Computed values

crystal  space group  system  theory  remark  result
SnGe<sub>2</sub>Te<sub>6</sub> (110) surface  C2/c  8.7 Å film  r²SCAN  -  WF 5.31 eV
Au<sub>2</sub>InSn (11-20) surface  R3m  4.0 Å film  r²SCAN  doubtful  mean density of states in a window of roughly ±0.2 eV centred on E<sub>F</sub> 0.426 states/eV per atom